Computed values

formula	space group	case	method	result
Te6TiWZr	P312	-	r2SCAN+rVV10	computed band gap 0.00 eV
FeV2W	Fm-3m	-	MACE-MPA-0 (machine-learned potential)	bulk modulus 268 GPa
Ag3PSe4	P-43m	-	DFT (r2SCAN)	density 5.519 g/cm³; mean distance to the nearest neighbour 2.396 Å; lattice constant a 5.865 Å; mean distance from the P site to its 4 nearest neighbours 2.242 Å
Mg3Cd2ZnS6	P-4m2	-	DFT (LDA)	computed smallest direct gap 1.950 eV
NiPt2	Cmmm	-	PET-OMat-S (machine-learned potential)	formation energy -0.07 eV per atom
Al4HgP4Te	R3m	-	hybrid DFT (HSE06)	computed band gap 0.49 eV
CuLa4O7	C2/m	uniaxial [100] strain of -1.6%	WC	computed band gap 0.00 eV
C2H6N10O2	P-1	-	HSE06+D3	longest distance from C to its first shell of neighbours 1.433 Å